First-principles data

Crystal  Symmetry  System  Functional  Remark  Result
AlH(CH$_3$)* on Al-terminated θ-CuAl$_2$(001) with 21.9 Cu* per nm² already present  -  periodic surface cell of 1.46 square nanometres  r²SCAN+rVV10//rev-vdW-DF2  the same calculation in rev-vdW-DF2 missed its lab check on clean surfaces; the surface itself rearranges; a bond is so stretched that an adsorbate may be little more than its pieces; the layer rearranges into a lower form than its reference; an adsorbed state may be short-lived; the layer has a lower arrangement that the search missed; the layer is metastable  formation energy relative to Al(s) and CH$_4$(g) -1.22 eV; coverage-induced change in adsorption energy from the clean surface (positive if weaker) -1.26 eV
wurtzite ZnO doped with 25% Cd on the cation sites  -  (0001) layer biaxially strained by -2%, one Zn$_{36}$Cd$_{12}$O$_{48}$ quasirandom cell, no configurational averaging  r²SCAN  not checked against measurements  ε$_{11}$^S (static, ⊥ c) 9.52; clamped static relative permittivity along the c axis 10.26
gaseous MoO2(OEt)⁻  -  singlet, anion of: ethoxodioxomolybdenum  ωB97X-D3(BJ)  -  stockholder (Hirshfeld) charge on Mo 0.38 e; partial charge (Hirshfeld) per terminal O on the central Mo -0.52 e; Hirshfeld partial charge of the ethoxo group -0.35 e
hydroxylated monoclinic ZrO$_2$($\bar{1}$11) with 4.5 bridging OH nm⁻²  -  (1-ethyl-1,4-cyclohexadiene)(ethylbenzene)ruthenium adsorbed, 1.33 nm² periodic slab model  rev-vdW-DF2//r²SCAN+rVV10  not checked against measurements  energy change on adsorption of the intact molecule (negative if bound) -0.88 eV
a-InGaZnO$_4$ (cooling rate 270 K/ps)  -  O atom (bonded to 1 In and 2 Ga; to 1 In, 2 Ga and 1 Zn without the defect; 3.03 Å from the defect) at an O vacancy (charge 0; the missing O was bonded to 2 In and 1 Ga; nearest metals Ga at 1.6 Å, In at 1.7 Å, In at 2.5 Å, In at 3.5 Å and In at 3.5 Å)  LAK on r²SCAN geometries  such values missed their lab check; a learned potential made the glass  ¹⁷O quadrupolar coupling constant C_Q 2.70 MHz
a free-standing (001) film of 6 cation layers cut from monoclinic (P21/c) HfO2  -  with 1 HCl taken up on each face per 26 Å² cell  r²SCAN+rVV10  not checked against measurements  average Bader charge per cation in cation layer 1 from each surface, both sides averaged 2.61 e; average Bader charge per cation in cation layer 2 from each surface, both sides averaged 2.65 e; average Bader charge per cation in cation layer 3 from each surface, both sides averaged 2.65 e
IrAl intermetallic  Pm$\bar{3}$m  cleavage fracture on (100) planes, 4.23 Å × 4.23 Å simulation cell, separated along a stepped cut  PBEsol on rescaled r²SCAN geometries  not checked against measurements  relaxed cleavage energy (sum over both faces, most stable structure found in r2SCAN) 5.07 J m⁻²
gaseous GeH2Br2  -  name: dibromogermane  PBE0-D3(BJ)//ωB97X-D3(BJ)  -  vertical ionization potential 10.36 eV
glassy Nb$_2$O$_5$  -  one Ar atom, at the top of the barrier for crossing a ring of 7 Nb and 7 O at one periodic cell's bottleneck, centred 1.86 Å from the nearest atom of the undisturbed structure, closest gas–glass contact Ar–O 2.46 Å  r²SCAN+rVV10  a learned potential made the glass; bonds of the glass change  harmonic wavenumber ν̃ of the highest-frequency guest mode in a rigid glass matrix 290 cm⁻¹; 2nd highest harmonic frequency of the guest (host atoms fixed) 190 cm⁻¹
alpha-quartz SiO2  P3221  As on Si's site next to P on Si's site, charge +1, spin 1/2, about C1 symmetry, nucleus: O with 1 P at 1.53 Å and 1 Si at 1.66 Å, 4.32 Å from the atom with the most spin  PBEsol on HSE06 geometries  this charge is never the stable one  isotropic ¹⁷O HFCC -9.14 MHz; ¹⁷O axial hyperfine parameter b with A∥ = a + 2b -4.00 MHz; eQV_zz/h at the ¹⁷O nucleus -6.77 MHz; Voronoi atomic spin population ρ 0.023 electrons
the gas-phase reaction PH2(tBu) + HF → PH(tBu)F + H2  -  -  transition-state theory on ωB97M-V//PBE0-D3(BJ)  not checked against measurements; the barrier from the reactants' complex may be much higher  common logarithm of the pseudo-unimolecular rate constant in s⁻¹ at 200 °C with the co-reactant at 100 Pa -22.8; common logarithm of the pseudo-unimolecular rate constant in s⁻¹ at 300 °C with the co-reactant at 100 Pa -18.3; common logarithm of the pseudo-unimolecular rate constant in s⁻¹ at 400 °C with the co-reactant at 100 Pa -15.1
monoclinic P21/c HfO$_2$ doped with 6.25% Sn on the cation sites  -  +2% biaxial strain relative to the polar phase's (111) plane, lowest-energy orientation for this phase, one Hf$_{30}$Sn$_2$O$_{64}$ SQS cell  LDA  not checked against measurements  direction-averaged clamped-strain static permittivity 18.3; static κ normal to the film at fixed strain, with the long axis about 55° and the 2-fold axis about 55° off the film normal and the normal in the obtuse angle 18.9; average ion-clamped dielectric constant ε$_∞$ 5.14; smallest principal component of the clamped static dielectric tensor 15.4; intermediate principal value of the clamped static dielectric tensor 19.3; largest principal low-frequency dielectric constant, clamped (fixed strain) 20.1